Simulation summary

[r²SCAN] IrMnCsH6 [No. 129]: mass density = 5.22 g/cm³, formation energy ΔEcp relative to the most competing phases = 8 meV/atom, cohesive energy = 3.05 eV atom⁻¹
[r²SCAN] NpNaKO3 [No. 12]: mass density = 6.10 g/cm³, formation energy ΔEcp relative to the most competing phases = -21 meV/atom, cohesive energy = 5.12 eV atom⁻¹
[r2SCAN+rVV10] TiHfSe3 [No. 11]: mass density = 7.07 g/cm³, formation energy ΔEcp relative to the most competing phases = 29 meV/atom, cohesive energy = 5.37 eV atom⁻¹, total density of states (TDOS) at EF = 0.12 per eV per atom
[r²SCAN] ScMgNH2 [No. 156]: mass density = 2.92 g/cm³, formation energy ΔEcp relative to the most competing phases = 95 meV/atom, cohesive energy = 3.98 eV atom⁻¹
[r²SCAN] Ir2InO6 [No. 11]: mass density = 9.56 g/cm³, formation energy ΔEcp relative to the most competing phases = 88 meV/atom, cohesive energy = 4.80 eV atom⁻¹
[r²SCAN] CrMoTaC [No. 129]: mass density = 10.82 g/cm³, formation energy ΔEcp relative to the most competing phases = 25 meV/atom, cohesive energy = 6.50 eV atom⁻¹, total density of states (TDOS) at EF = 0.26 per eV per atom
[r²SCAN] ZnSiO3 (zinc metasilicate) [No. 19]: mass density = 3.69 g/cm³, cohesive energy = 5.29 eV atom⁻¹ [experiment: ZnSiO3 (amorphous): density = 3.86 g/cm³ (glass)]
[r2SCAN+U] TiFe6Ni5O16 [No. 10]: mass density = 5.31 g/cm³, formation energy ΔEcp relative to the most competing phases = 3 meV/atom
[r2SCAN+rVV10] BiNi3N [No. 221]: mass density = 10.81 g/cm³, formation energy ΔEcp relative to the most competing phases = 117 meV/atom, cohesive energy = 4.31 eV atom⁻¹, total density of states (TDOS) at EF = 0.16 per eV per atom
[r2SCAN+U] AlFeCu2O5 [No. 13]: mass density = 5.19 g/cm³, formation energy ΔEcp relative to the most competing phases = 45 meV/atom
[r2SCAN+rVV10] Ca2MoSe3 [P-1]: mass density = 4.68 g/cm³, cohesive energy = 4.71 eV atom⁻¹
[r2SCAN+rVV10] CuPtS2 [P-4m2]: mass density = 7.54 g/cm³, formation energy ΔEcp relative to the most competing phases = 20 meV/atom, cohesive energy = 4.49 eV atom⁻¹, total density of states (TDOS) at EF = 0.42 per eV per atom
[r²SCAN] Y2NF3 [No. 13]: mass density = 4.90 g/cm³, cohesive energy = 6.18 eV atom⁻¹
[r²SCAN] Mn2Mo3C [No. 4]: mass density = 8.26 g/cm³, formation energy ΔEcp relative to the most competing phases = 202 meV/atom, cohesive energy = 5.02 eV atom⁻¹, total density of states (TDOS) at EF = 0.67 per eV per atom
[PBEsol] Ni2Pd4In [Cmmm]: mass density = 11.13 g/cm³, formation energy ΔEcp relative to the most competing phases = 48 meV/atom, total density of states (TDOS) at EF = 0.85 per eV per atom
[r²SCAN] Al2ZnSiO6 [No. 39]: mass density = 4.29 g/cm³, formation energy ΔEcp relative to the most competing phases = 32 meV/atom, cohesive energy = 5.94 eV atom⁻¹
[r²SCAN] ZrSrBaO4 [No. 67]: mass density = 5.56 g/cm³, formation energy ΔEcp relative to the most competing phases = 30 meV/atom, cohesive energy = 6.37 eV atom⁻¹
[r2SCAN+U] MnB4O7 [Pmn21]: mass density = 3.61 g/cm³, formation energy ΔEcp relative to the most competing phases = 65 meV/atom
[r2SCAN+rVV10] NiTe3 [No. 148]: mass density = 7.49 g/cm³, cohesive energy = 3.21 eV atom⁻¹, total density of states (TDOS) at EF = 0.588 per eV per atom
[r2SCAN+rVV10] Cu3Sb2 [No. 62]: mass density = 8.22 g/cm³, formation energy ΔEcp relative to the most competing phases = 28 meV/atom, cohesive energy = 3.57 eV atom⁻¹, total density of states (TDOS) at EF = 0.30 per eV per atom
[r2SCAN+rVV10] ThTe2 (thorium ditelluride) [No. 90]: mass density = 8.07 g/cm³, formation energy ΔEcp relative to the most competing phases = -41 meV/atom, cohesive energy = 5.17 eV atom⁻¹
[r2SCAN+rVV10] NiC (nickel monocarbide) [No. 164]: mass density = 5.82 g/cm³, formation energy ΔEcp relative to the most competing phases = 174 meV/atom, cohesive energy = 6.14 eV atom⁻¹, total density of states (TDOS) at EF = 0.54 per eV per atom
[r²SCAN] Mo2WN3 [No. 38]: mass density = 10.57 g/cm³, formation energy ΔEcp relative to the most competing phases = 27 meV/atom, cohesive energy = 6.10 eV atom⁻¹, total density of states (TDOS) at EF = 0.15 per eV per atom
[r²SCAN] Be4BC2 [R-3m]: mass density = 2.54 g/cm³, formation energy ΔEcp relative to the most competing phases = 169 meV/atom, cohesive energy = 5.33 eV atom⁻¹
[r2SCAN+rVV10] LaVP2 [F-43m]: mass density = 5.26 g/cm³, formation energy ΔEcp relative to the most competing phases = 235 meV/atom, cohesive energy = 5.20 eV atom⁻¹, total density of states (TDOS) at EF = 0.54 per eV per atom
[r²SCAN] NbLi5O4 [No. 1]: mass density = 3.58 g/cm³, formation energy ΔEcp relative to the most competing phases = 110 meV/atom, cohesive energy = 4.69 eV atom⁻¹
[r2SCAN+U] TcCu3O4 [No. 215]: mass density = 5.95 g/cm³
[r²SCAN] Sn2NbTi [No. 1]: mass density = 7.75 g/cm³, formation energy ΔEcp relative to the most competing phases = 17 meV/atom, cohesive energy = 4.66 eV atom⁻¹, total density of states (TDOS) at EF = 0.33 per eV per atom
[r2SCAN+rVV10] In4NiC2 [No. 147]: mass density = 6.84 g/cm³, formation energy ΔEcp relative to the most competing phases = 38 meV/atom, cohesive energy = 4.47 eV atom⁻¹, total density of states (TDOS) at EF = 0.26 per eV per atom
[r²SCAN] GaCu5O4 [No. 164], treated as non-magnetic: mass density = 6.39 g/cm³, cohesive energy = 4.20 eV atom⁻¹
[r²SCAN] RuZr2O6 [No. 29]: mass density = 6.26 g/cm³, cohesive energy = 6.69 eV atom⁻¹
[r²SCAN] RuIn2O5 [No. 164]: mass density = 6.73 g/cm³, formation energy ΔEcp relative to the most competing phases = 281 meV/atom, cohesive energy = 4.49 eV atom⁻¹